Calculated properties

| crystal | space group | theory | real part ε$_1$ of the complex permittivity for 633 nm light | dielectric loss factor ε″ at 633 nm wavelength |
|---|---|---|---|---|
| palladium copper germanide (Pd$_2$Cu$_6$Ge) | C2/m, no. 12 | DFT (r2SCAN) | -9.9 | 16 |
| intermetallic Rh$_3$AuGa$_2$ | P4/mmm, no. 123 | DFT (r2SCAN) | 0.23 | 19 |
| calcium rhodium silver boride (Ca$_2$Rh$_5$AgB$_2$) | P4/mbm, no. 127 | DFT (r2SCAN) | 0.13 | 21 |
| intermetallic La$_2$PdSn$_3$ | Pmm2, no. 25 | DFT (r2SCAN) | 0.07 | 20 |
| intermetallic YAl | Cmcm, no. 63 | DFT (r2SCAN) | -3.3 | 19 |
| Ca2Ni4Ge3Si | P-4m2 | DFT (r2SCAN) | -7.7 | 11 |
| intermetallic Ti$_2$MoSn | Cmcm, no. 63 | DFT (r2SCAN) | 11 | 25 |
| intermetallic Ca$_5$PdZn$_4$ | P4/mmm, no. 123 | DFT (r2SCAN) | -7.1 | 4.8 |